DFT results

Si on C's site near the interface of nitrided SiO2 on the polar faces of 4H-SiC, 3.8 Å into the 4H-SiC from interface 1, the Si face, (0001), of 4H-SiC against nitrided SiO2, at a site bonded to 4 Si by TASK (remark: one site in one model; shallow levels aren't counted) -> stable charge with the Fermi level at the VBM of 4H-SiC 1 e, stable charge with the Fermi level at the CBM of 4H-SiC 0.00 e